{"compound": "bare Mo(110) versus amorphous SiO2 with 4.1 OH per nm²", "system": "initial uptake of tetrakis(dimethylamido)molybdenum after the inhibitor (dimethylamino)trimethylsilane (100 Pa; a layer with a one-molecule gap in each cell wherever it stays), precursor at 10 Pa", "method": "transition-state theory on rev-vdW-DF2//r²SCAN+rVV10 (no better than guessing on published processes)", "remark": "this method missed its lab check on sticking probabilities; first steps on ideal surfaces, not a film's selectivity; one patch of a glass that a learned potential made; the slab has a lower form; this approach missed its lab check on selectivity; uptake on Mo(110) may be too high; uptake on SiO2 is rough", "log10 of the uptake rate on Mo(110) over that on SiO2 (150 °C)": 15.7, "log10 of the uptake rate on Mo(110) over that on SiO2 (250 °C)": 14.4}